Simulation summary

Formula & Symmetry & System & Method & Remark & Formation energy [eV] \\
\hline
HfZrTiN3 & P3m1 & neutral Zr-on-Ti antisite, 24-atom cell, from the pure elements & GGA-PBE & doubtful: it includes the strain energy of another functional's geometry & 0.37 \\
Ge11 Si1 & P3m1 & neutral Ge vacancy (site 4 of 11), Ge-rich limit, 36-atom supercell & GGA-PBE & doubtful: it includes the strain energy of another functional's geometry & 1.65 \\
C1 N4 Ti5 & C2/m & neutral N vacancy (site 1 of 2), supercell size: 30 atoms, reference: pure elements & DFT-LDA & - & 3.45 \\
Bi1 Na6 P1 & P$\bar{6}$m2 & neutral Na vacancy (3-fold site), supercell size: 24 atoms, reference: pure elements & PBE+D3(BJ) & doubtful: it includes the strain energy of another functional's geometry & 1.29 \\
SnPtS2Se2 & P3m1 & neutral Sn-on-Se antisite (next to 3 Pt), 24-atom cell, from the pure elements & PBE+D3(BJ) & - & 0.51 \\
Ni1 Si2 & Fm$\bar{3}$m & neutral Ni on the Si site, Ni-rich limit, 24-atom supercell & RPBE & doubtful: it includes the strain energy of another functional's geometry & -0.72 \\
Pb2 S1 Se1 & R$\bar{3}$m & neutral Se on the Pb site, supercell size: 28 atoms, reference: pure elements & GGA-PBE & - & 2.22 \\
Mg3ZnO4 & Cmmm & neutral Zn vacancy, 32-atom cell, from the pure elements & r²SCAN+D4 & - & 5.96 \\
Si4C3Ge & P-4m2 & neutral Si-on-Ge antisite, 32-atom cell, from the pure elements & r²SCAN+SOC & doubtful: it includes the strain energy of another functional's geometry & -0.27 \\
Mo1 Se4 W1 & P$\bar{6}$m2 & neutral H interstitial, supercell size: 24 atoms, reference: pure elements & r²SCAN & doubtful: it includes the strain energy of another functional's geometry & 1.33 \\
Ta1 Te4 Ti1 & P$\bar{3}$m1 & neutral Ta on the Te site (next to 3 Ta), supercell size: 24 atoms, reference: pure elements & PBE+D3(BJ) & - & 2.81 \\
Co1 Fe6 Pt1 & R$\bar{3}$m & neutral Pt vacancy, supercell size: 32 atoms, reference: pure elements & MACE-MPA-0 (machine-learned potential) & - & 2.53 \\
TiVSi4 & P2/c & neutral V vacancy, 24-atom cell, from the pure elements & GGA-PBEsol & doubtful: it includes the strain energy of another functional's geometry & 3.26 \\
Nb1 Ti5 & P6/mmm & neutral Nb on the Ti site (14-fold site), Ti-rich limit, 36-atom supercell & r²SCAN & - & 0.16 \\
N2 Ti1 Zr1 & P4/mmm & neutral Zr vacancy, supercell size: 32 atoms, reference: pure elements & GGA-PBEsol & - & 4.15 \\
Cu1 Ga1 S2 & Pmn2$_{1}$ & neutral Cu vacancy, supercell size: 32 atoms, reference: pure elements & PET-OMAD-S (machine-learned potential) & - & 0.56 \\